DFT results

| Formula | Symmetry | System | Method | Remark | Result |
|---|---|---|---|---|---|
| low quartz (SiO2) | - | Al_Si–H_i complex, spin-1/2 center with charge +1 and roughly C1 symmetry | DD-PBE0 on HSE06 geometries | HSE06, which gave the structure, may spread the hole too far | net unpaired spin on all aluminum atoms combined -0.01 electrons; net unpaired spin on all hydrogen atoms combined 0.00 electrons; net unpaired spin on all oxygen atoms combined 1.03 electrons; net unpaired spin on all silicon atoms combined -0.01 electrons |
| F at an interstitial site in amorphous In-Ga oxide (In:Ga = 1:5 at. ratio) | - | EF − E_CBM = 0, Δμ = 0 with respect to ½F2 | HSE06 (relaxed in HSE06) | a learned potential made the glass; not checked against measurements | standard deviation of the defect formation energy across sites (q = -1) 0.25 eV |
| O1 Zn1 | - | F_O–V_Zn complex, charge -1, atom: O with 3 Zn at 1.88 to 1.89 Å, 2.1 Å from the defect | r²SCAN ΔSCF | such values missed their lab check | O 1s core-level shift relative to the perfect crystal -1.49 eV; O 1s initial-state CLS vs. defect-free bulk -1.55 eV; final-state relaxation contribution to the O 1s BE shift from the perfect-lattice value 0.06 eV |
| amorphous In-Ga-Zn-O (In:Ga:Zn = 3:2:1) | - | In atom (bonded to 5 O; 3.31 Å from the defect) at an O vacancy (charge +2; the missing O was bonded to 2 In, 1 Ga and 1 Zn; nearest metals Zn at 2.5 Å, In at 2.8 Å, Ga at 2.8 Å, In at 3.3 Å and In at 3.5 Å) | LAK on r²SCAN geometries | such values missed their lab check, which had only other elements; a learned potential made the glass; includes a lasting rearrangement of the glass | C_Q(¹¹⁵In) 196 MHz |
| an α-In2Se3-type monolayer of Ga2Se3 | - | relaxed from a polar start, fourfold metal below and sixfold above | DFT (r2SCAN) | not checked against measurements | valence-band maximum (VBM) vs. vacuum above the slab -6.371 eV; CBM vs. vacuum (top surface) -4.932 eV |
| SiC adsorbed on Si-terminated CoSi2(111) | - | - | rev-vdW-DF2 | - | net QTAIM charge on the adsorbate -1.38 e; work function shift on adsorption at 1 adsorbate per 1.12 nm² -0.19 eV; highest unscaled harmonic adsorbate frequency ω_max 854 1/cm |
| gaseous AsO(OH) | - | name: hydroxooxoarsenic | ωB97M-V without VV10//ωB97X-D3(BJ) | not checked against measurements | mean static electronic polarizability ⟨α⟩ 5.23 Å³ |
| WSi2 | I4/mmm | (001) surface, outer planes as cut: Si/W/Si/Si at depths of 0.0/1.3/2.6/3.9 Å, axes: 3.2 × 3.2 × 7.9 Å | rev-vdW-DF2 | not checked against measurements | specific surface energy 2.66 J/m2 |
| anatase TiO2:Ta,N (1 Ta replacing Ti, 1 N replacing O, 8-formula-unit cell) | - | most stable configuration found, fully relaxed cell, monoclinic Cm, parent anatase axes with a ≤ b, monodomain, constant strain, T = 0 K | DFT (PBEsol) | the same calculation in r2SCAN+rVV10 missed its lab check | large-signal permittivity along b over ±1 MV/cm 72.7; polarisation response to a 1 MV/cm field along b, in the less polarisable sense 6.32 μC/cm²; energy storage density at 1 MV/cm along b, in the stiffer direction 3.10 J/cm³; induced dipole moment per unit volume at 1 MV/cm along the dielectrically softer sense of b 6.37 μC/cm²; energy storage density at 1 MV/cm along b, in the softer direction 3.12 J/cm³ |
| Pca2_1 Hf0.5Zr0.5O2 (001) slab in vacuum (6 cation layers) | - | polar axis c, Hf and Zr in alternate planes, with 1 × (3 O replaced by 2 N) on each face per 26 Å² cell, faces named by its polarization as cut | r²SCAN+rVV10 | not checked against measurements; the film left that phase as it relaxed, and what it became depends on the search; the k-mesh can miss a band edge | ionization energy (IE) of the surface toward which the polarization points 6.65 eV; ionization potential of the negatively polarized surface 6.43 eV; EA of the positively polarized surface 3.23 eV; Eea (negatively polarised face) 3.01 eV; calculated E_gap (counting any surface states) 3.42 eV |
| Al2 Cu1 | I4/mcm | substitutional C (C_Al) in the off-centre configuration | DFT (PBEsol) | not checked against measurements | formation energy relative to the most stable C site in the extreme Cu-rich limit, where a native defect has zero formation energy 1.01 eV; formation energy relative to the most stable C site in the extreme Al-rich limit, where a native defect has zero formation energy 1.45 eV; ΔEf relative to the most stable C site (midpoint chemical potentials) 1.23 eV |
| the aqueous cleavage of the Si-N bond of Si(OH)3-NHSiH3 (a cluster model of silicon nitride) by water (helped by H2PO4⁻) | - | 3 further explicit waters, etchant at 1 mol/L, associative path | LC-ωPBE-D3(BJ)/SMD//B3LYP-D4 | this method missed its lab check | ΔG(separated reactants → reactant complex) at 25 °C 8.2 kJ/mol; ΔG‡(TS1) vs. separated reactants (Si–O formation, 25 °C) 53.7 kJ/mol; Gibbs free energy of the first intermediate (adduct) relative to the separated reactants at 25 °C 36.4 kJ/mol; relative free energy at 25 °C of the adduct formed as the second intermediate, with the sum of the isolated reactants set to zero 18.4 kJ/mol; G(TS3, Si-N breaking) − ΣG(isolated reactants) at 25 °C 35.7 kJ/mol; G(product complex) − G(separated reactants) at 25 °C -27.8 kJ/mol |
| C1 N1 Ti2 | I4_1/amd | Ag_C center, alloy with an ordered atomic arrangement | PBEsol on r²SCAN geometries | not checked against measurements | dissolution energy of Ag with bulk Ag and diamond as reference states 6.07 eV |
| Si(001)-(2×1) with all other surface sites capped by H | - | reaction Si3H8(g) → Si2H5* + SiH3* (dissociative adsorption) at neighbouring atoms of two dimers in one row (bare Si and bare Si), surface cell area 2.36 nm² | RPBE//r²SCAN+rVV10 | not checked against measurements | E_ads before reaction (negative = bound) 0.33 eV; reaction energy relative to the separated reactants -1.96 eV |
| Ge at the Se site of monolayer GeSe in its puckered, phosphorene-type phase (free-standing) | - | - | rev-vdW-DF2 | an unsure charge correction; its spin or shape changed in this method; such values missed their lab check | (-1/-2) double acceptor level above the valence band 1.15 eV; (-1/-2) double acceptor level below the conduction band 0.03 eV; position of the -1/-2 defect transition level relative to E_vac -3.56 eV |
| B1 N1 | F-43m | Si_B–V_N complex, charge +2, atom: Si with 3 N at 1.74 Å, part of the defect | HSE06 ΔSCF on r²SCAN geometries | such values missed their lab check; the frozen core may make Si's shifts 10 to 20% too large | Si 2p binding energy minus that of silicon substituting for boron in charge state +1 0.12 eV |
| amorphous InGaZnO4 (a-InGaZnO4) | - | O atom (bonded to 1 Ga and 2 Zn at 1.86 to 2.00 Å), defect-free, melt-quenched sample 1 | HSE06 on r²SCAN geometries | such values missed their lab check; a learned potential made the glass | C_Q(¹⁷O) 4.20 MHz |
| the aqueous cleavage of the Ge-O bond of Ge(OH)3-OGe(OH)3 (a cluster model of GeO2) by H2O2 (keeping its O-O bond) | - | 3 further explicit waters, etchant at 1 mol/L, associative path | PBE0-D3(BJ)/SMD//B3LYP-D4 | this method missed its lab check | maximum Gibbs energy rise from the reactants or any minimum to a later transition state at 25 °C 47.7 kJ/mol; log10(k_Eyring/s⁻¹) per bond at 25 °C with 1 mol/L etchant 4.4 |
| amorphous In-Ga-Zn-O (In:Ga:Zn = 2:2:1) | - | O atom (bonded to 3 In and 1 Ga; 3.89 Å from the defect) at interstitial H (charge -1; as a hydroxyl; nearest metals Ga at 2.7 Å, In at 2.7 Å, In at 2.8 Å, In at 2.9 Å and In at 3.1 Å) | HSE06 on r²SCAN geometries | such values missed their lab check; a learned potential made the glass; metals trap two of the electrons, and in HSE06 such forms are almost never as stable as charge +1 | C_Q(¹⁷O) -2.90 MHz |
| 180° domain wall on (100) in ferroelectric orthorhombic Pca2_1 HfO2 with Gd substituted for Hf at the wall | - | tetragonal order parameter of equal sign on both sides, polar layers in registry, charge q = -1, defect at (0.5, 0, 0.5) referred to the nonpolar parent cell, 51 Å² of wall per defect | r²SCAN on r²SCAN+rVV10 geometries | not checked against measurements; uncorrected for its images' field, which can attract the wall | magnitude of the energy change of the defect from one domain to the other 0.002 eV |
| Ga-Zn-O in the amorphous phase (Ga:Zn at. ratio 1:2) | - | H atom (neighbours Zn at 1.66 Å (which has 3 O), Zn at 1.70 Å (3 O); nearest O at 2.62 and 2.67 Å) at an O vacancy holding one H (charge 0; as H on metal; the missing O was bonded to 4 Zn; nearest metals Zn at 1.7 Å, Zn at 2.0 Å, Zn at 2.3 Å, Zn at 2.7 Å and Zn at 3.2 Å) | LAK on r²SCAN geometries | a learned potential made the glass; it may ionize in a larger cell; this form is never the stable one in HSE06 | l = 0 component of the spin population in the atom's PAW augmentation sphere 0.001 electrons |
| the reactant complex of the gas-phase protolysis WCl5 + (CH3)2NNH2 → W(CH3N(CH3)NH)Cl4 + HCl | - | doublet | r²SCAN-D4//ωB97X-D3(BJ) | not checked against measurements; strong spin-orbit coupling is left out | enthalpy minus the summed enthalpies of the isolated reactants, all at 298 K -112.7 kJ/mol |
| an adlayer of CHC on Si-terminated TaSi2(10-12) | - | 1.53 nm² cell | r²SCAN+rVV10//rev-vdW-DF2 | not checked against measurements; the surface itself rearranges; lies above a mixture of thinner and denser layers in rev-vdW-DF2 | mean reaction energy per adsorbate for forming the adlayer from CH4(g) and H2(g), at 7.9 nm⁻² 3.31 eV; mean reaction energy per adsorbate for forming the adlayer from CH4(g) and H2(g), at 9.8 nm⁻² 3.55 eV; mean reaction energy per adsorbate for forming the adlayer from CH4(g) and H2(g), at 10.5 nm⁻² 3.66 eV |
| O at an interstitial site in amorphous In-Zn oxide (In:Zn = 1:2 at. ratio) | - | peroxide configuration when the defect charge is 0, one O coordinated to In at 2.23 and 2.32 Å, the other to In at 2.19, 2.29 and 2.41 Å | HSE06 (relaxed in HSE06) | a learned potential made the glass; not checked against measurements, and a related check on crystals missed; one site in one model | defect correlation energy U_eff -0.66 eV |